Computed values

With BEEF-vdW, we obtain for Bi2In6SbSe3 [C2/m, #12] (remark: doubtful: the cell and its end members may not have kept one structure) a ΔH_mix relative to In2SbSe (P4/mmm) and In2BiSe (P4/mmm) of 0.246 meV/atom.